Calculated properties

r²SCAN+rVV10 predicts that the reaction [C4H9S]* + AlCl3 → Cl* + [C4H9S]AlCl2 at a full inhibitor layer of butanethiol (bound by BuSH → C4H9S* + ½ H2; 5.7 per nm²) on bare Ru(0001) (1.57 nm² cell) (remark: not checked against measurements; the separated products may be too high) has a ΔEr for non-interacting reactants going to non-interacting products of 1.23 eV.

r²SCAN+rVV10 predicts that the reaction MoO2Cl2 → MoO2Cl* + Cl* at a full inhibitor layer of ethanethiol (bound by EtSH → C2H5S* + ½ H2; 5.0 per nm²), less one molecule per cell, on bare (100) face of TiN (1.78 nm² cell) (remark: not checked against measurements; its electronic state is in doubt; other bonds change too; the inhibitors move aside, over an unknown barrier) has an E(adsorbed products) − E(separated reactants) of -3.03 eV.

rev-vdW-DF2 gives Ta(CH3O)2(ads) → Ta(CH3O)(ads) + CH3O(ads) on ε-TaN(10-11) (N termination) (remark: this method puts whole depositions too far uphill) a ΔE of reaction with adsorbates at infinite separation of -0.04 eV.

r²SCAN+rVV10//rev-vdW-DF2 gives the surface reaction Mo(cyclo[CCHCHCHCH])(CH2CHCH2)(CO)2_ads → Mo(CH2CHCH2)(CO)2_ads + cyclo[CCHCHCHCH]_ads on Mo(110) (remark: this method puts whole depositions too far uphill) a ΔE of reaction with adsorbates at infinite separation of -0.34 eV.

optB88-vdW//rev-vdW-DF2 gives the reaction C2H6* → 2 CH3* on Al-terminated γ-TiAl(110) (remark: not checked against measurements) a ΔE of reaction with adsorbates at infinite separation of 0.57 eV.

r²SCAN+rVV10//rev-vdW-DF2 predicts that the reaction CH2OH* → CHOH* + H* on Rh(111) (remark: not checked against measurements; the slab's lower magnetic state isn't used) has a ΔE of reaction with adsorbates at infinite separation of -0.23 eV.

r²SCAN+rVV10//rev-vdW-DF2 predicts that NH2NH(ads) → NH2(ads) + NH(ads) on Ir(211) (remark: not checked against measurements) has a ΔE of reaction with adsorbates at infinite separation of -1.86 eV.

optB88-vdW//rev-vdW-DF2 predicts that the reaction Cu(hfac)(vtms)* → Cu(hfac)* + vtms* on Al-terminated θ-CuAl2(001) (hfac: hexafluoroacetylacetonate, vtms: vinyltrimethylsilane, SiC5H12) (remark: this method puts whole depositions too far uphill) has a ΔE of reaction with adsorbates at infinite separation of -0.97 eV.

r²SCAN+rVV10 predicts that the reaction Si2H6 → SiH3* + SiH3* on unpassivated, adsorbate-free p(2x2) Si(100) with asymmetric surface dimers (1.18 nm² cell) (remark: not checked against measurements) has an E(adsorbed products) − E(separated reactants) of -2.58 eV.

r²SCAN+rVV10 predicts that the reaction Mg(C5H5)2(g) + H* → MgC5H5* + C5H6(g) (exchange with a surface group; the molecule's C atom bonds to the surface group's H atom, and the rest of the molecule stays on the surface) at a surface Al atom on H-covered AlN(0001) (H on three top atoms in four, 1.00 nm² cell) (remark: not checked against measurements; the product isn't quite the equation's) has a ΔE_rxn from the separated reactants to the adsorbed products, prior to desorption of -2.65 eV.

r²SCAN+rVV10//rev-vdW-DF2 predicts that the dissociation of adsorbed AlH2F into adsorbed AlH2 and F on the Al/Co-terminated CoAl(110) surface (remark: this method puts whole depositions too far uphill; the slab's lower magnetic state isn't used) has a ΔE of reaction with adsorbates at infinite separation of 1.42 eV.

RPBE//rev-vdW-DF2 gives the reaction AlH2(acac)* → AlH(acac)* + H* on Al/Ni-terminated NiAl(110) (acac: acetylacetonate) (remark: this method puts whole depositions too far uphill) a ΔE of reaction with adsorbates at infinite separation of -0.11 eV.

HSE06-D3(BJ)//r²SCAN+rVV10 gives the reaction N-H* + N-Si(SiCl3)Cl2* → (N)2Si(SiCl3)Cl* + HCl (later ligand exchange; following N-H* + Si2Cl6 → N-Si(SiCl3)Cl2* + HCl; the grafted Si is bonded to one NH of the surface; SiCl3 = trichlorosilyl) on β-Si3N4(0001) with 6.0 NH2 and 6.0 NH per nm² (1.50 nm² cell) (remark: not checked against measurements) a best-site reaction energy, products separated of 0.72 eV.

HSE06-D3(BJ)//r²SCAN+rVV10 gives the etch step (*O)SiF3 + CHF3(g) → *OCHF2 + SiF4(g) (CHF3 breaking the last Si-O back bond; once the site has reacted with 1 HF) on OH-terminated α-quartz SiO2(0001) (geminal silanols, 9.7 OH/nm²) (1.44 nm² cell) (remark: not checked against measurements) a ΣE(isolated products) − ΣE(isolated reactants) of 0.15 eV.

rev-vdW-DF2 predicts that the dissociation of adsorbed CH3NCH into adsorbed CH2NCH and H on the Hf/N-terminated HfN(100) surface (remark: not checked against measurements; the program warned about an electronic state) has a ΔE of reaction with adsorbates at infinite separation of 0.57 eV.

r²SCAN+rVV10 predicts that the reaction Si-O + HF → Si-F + H-O of one molecule with one Si-O bond in 7 at.% F-doped silica glass (SiOF) modeled as Si36F8O68 (at one 1.62 Å bond picked for a low transition state, with the attacked Si bonded to 1 F and 3 O, and the leaving O to 2 Si at an angle of 122° to the bond) (remark: this method missed its lab check on reaction energies; the glass is a bond-switching model; the attacked bond doesn't fully break) has a ΔE_rxn (vs. free molecule + empty glass, negative = favourable) of -0.22 eV.

RPBE//rev-vdW-DF2 predicts that the reaction AlH2Cl* → AlHCl* + H* on Al-terminated Al3Ta(110) (remark: this method puts whole depositions too far uphill) has a ΔE of reaction with adsorbates at infinite separation of 0.67 eV.

rev-vdW-DF2 gives the Br-transfer step from adsorbed Al(CH3)3Br to the W(110) surface, Al(CH3)3Br* → Al(CH3)3* + Br* (remark: this method puts whole depositions too far uphill; a bond is so stretched that an adsorbate may be little more than its pieces) a ΔE of reaction with adsorbates at infinite separation of 0.06 eV.

RPBE//r²SCAN+rVV10 predicts that the reaction C4H10O3P* → C4H10O2P* + O* at a full inhibitor layer of butylphosphonic acid (bound by BuPO3H2 → PC4H10O3* + ½ H2; 5.4 per nm²) on bare Cu(111) (1.48 nm² cell) (remark: r2SCAN+rVV10 missed its lab check on layers' densities and losses; other bonds change too; the products may lie far above their lowest places) has a reaction energy with products adsorbed of 2.50 eV.

r²SCAN+rVV10//rev-vdW-DF2 gives the reaction MoOCl4* + SiH3* → MoOCl3* + SiH3Cl* on Mo/Si-terminated tetragonal MoSi2(110) (remark: this method puts whole depositions too far uphill) a ΔE of reaction with adsorbates at infinite separation of -0.69 eV.

optB88-vdW//r²SCAN+rVV10 predicts that the reaction O-H* + Ru(EtCp)2 → O-Ru(EtCp)* + EtCpH (Ru(EtCp)2 = bis(ethylcyclopentadienyl)ruthenium) at a full inhibitor layer of acetylacetone (enol) (bound by Hacac + OH* → C5H7O2* + H2O; 3.6 per nm²), less one molecule per cell, on amorphous Al2O3 surface bearing 7.2 OH groups per nm² (1.11 nm² cell) (remark: not checked against measurements; one patch of a glass that a learned potential made; the separated products may be too high; the slab has a lower form) has a ΔEr for non-interacting reactants going to non-interacting products of 2.42 eV.

rev-vdW-DF2//r²SCAN+rVV10 gives the reaction O-H* + Hf(NMe2)4 → O-Hf(NMe2)3* + HNMe2 (Hf(NMe2)4 = tetrakis(dimethylamido)hafnium) at a full inhibitor layer of butanethiol (bound by BuSH + OH* → C4H9S* + H2O; 3.0 per nm²), less one molecule per cell, on hydroxylated m-ZrO2(-111) with 4.5 bridging OH/nm² (1.33 nm² cell) (remark: not checked against measurements) an E(adsorbed products) − E(separated reactants) of -0.77 eV.

r²SCAN+rVV10//rev-vdW-DF2 predicts that the reaction Al(CH3)(Cp)* → Al(Cp)* + CH3* on Al-terminated Al3Ti(110) (remark: this method puts whole depositions too far uphill) has a ΔE of reaction with adsorbates at infinite separation of 0.03 eV.

rev-vdW-DF2//r²SCAN+rVV10 predicts that the reaction AsH3 → AsH2* + H* on bare Si0.5Ge0.5(100), with buckled dimers (p(2×2)) (1.22 nm² cell) (remark: not checked against measurements; one random arrangement of the alloy) has an E(adsorbed products) − E(separated reactants) of -1.47 eV.

optB88-vdW//rev-vdW-DF2 gives the reaction EtCpH* → (EtCp)* + H* on Al-terminated RuAl(100) (EtCpH: 1-ethylcyclopentadiene) (remark: not checked against measurements) a ΔE of reaction with adsorbates at infinite separation of -0.10 eV.

HSE06-D3(BJ)//r²SCAN+rVV10 predicts that the reaction O-H* + Hf(NMe2)4 → O-Hf(NMe2)3* + HNMe2 (Hf(NMe2)4 = tetrakis(dimethylamido)hafnium) at a full inhibitor layer of methanesulfonic acid (bound by MeSO3H + OH* → CH3SO3* + H2O; 4.2 per nm²), less one molecule per cell, on amorphous HfO2 surface bearing 6.7 OH groups per nm² (1.19 nm² cell) (remark: not checked against measurements; one patch of a glass that a learned potential made; the reference layer relaxed to a lower form) has an E(adsorbed products) − E(separated reactants) of -0.60 eV.

rev-vdW-DF2 gives rhodium–ligand bond scission Rh(CH3NC(CH3)NCH2)* → Rh* + CH3NC(CH3)NCH2* on Al/Rh-terminated RhAl(110) (remark: this method puts whole depositions too far uphill) a ΔE of reaction with adsorbates at infinite separation of 0.01 eV.

r²SCAN+rVV10//rev-vdW-DF2 predicts that Mo(CH3C(CH2)(CH3)N)* → Mo* + CH3C(CH2)(CH3)N* on the Si-terminated Mo5Si3(110) surface (remark: this method puts whole depositions too far uphill) has a ΔE of reaction with adsorbates at infinite separation of 0.36 eV.

r²SCAN+rVV10//rev-vdW-DF2 predicts that the CCC_ads → C2_ads + C_ads step on Si-terminated TiSi2(111) with the C54 structure (remark: not checked against measurements; the surface itself rearranges) has a ΔE of reaction with adsorbates at infinite separation of 0.13 eV.

optB88-vdW//rev-vdW-DF2 gives MoNI3(ad) → MoI3(ad) + N(ad) on β-Mo2N(001) (Mo/N-terminated) (remark: this method puts whole depositions too far uphill; the program warned about an electronic state) a ΔE of reaction with adsorbates at infinite separation of 0.58 eV.

RPBE//rev-vdW-DF2 gives Si3H8* dissociation to SiH3SiHSiH3* + H* over the Ru/Si-terminated CsCl-type RuSi(110) slab (remark: not checked against measurements; an adsorbate has partly split; a bond is so stretched that an adsorbate may be little more than its pieces) a ΔE of reaction with adsorbates at infinite separation of 0.39 eV.